1. HfZrO₄ (Pc), C-Sc pair (CO–ScHf), polar orthorhombic phase, Hf and Zr in alternate (001) planes, charge +2, spin 1/2, on the O site with 1 Hf and 2 Zr at a mean 2.11 Å, about C1 symmetry, nucleus: Zr with 6 O at 2.02 to 2.35 Å and 1 C at 2.22 Å, 2.22 Å from the atom with the most spin: PBEsol on HSE06 geometries (remark: the isotropic part lacks core polarization) ⁹¹Zr dipolar hyperfine term T (A∥ = a_iso + 2T) -11.4 MHz
2. monoclinic ZrO₂, Si-Y pair (SiZr–YZr), charge 0, spin 1/2, about C1 symmetry, nucleus: Zr with 7 O at 2.05 to 2.27 Å, 2.27 Å from the atom with the most spin: r2SCAN on HSE06 geometries (remark: a lower, rearranged state exists; the isotropic part lacks core polarization; in a test radical the isotropic part was over 25% off the all-electron value) ⁹¹Zr dipolar hyperfine term T (A∥ = a_iso + 2T) 0.42 MHz